Calculated properties

CH3C on Mo(321) by rev-vdW-DF2 → d_min(C–Mo), adsorbate C to surface Mo 2.17 Å, d_min(H–Mo), adsorbate H to surface Mo 2.09 Å, d(C–C) in the adsorbate 1.51 Å, longest C–H bond in the adsorbed species 1.17 Å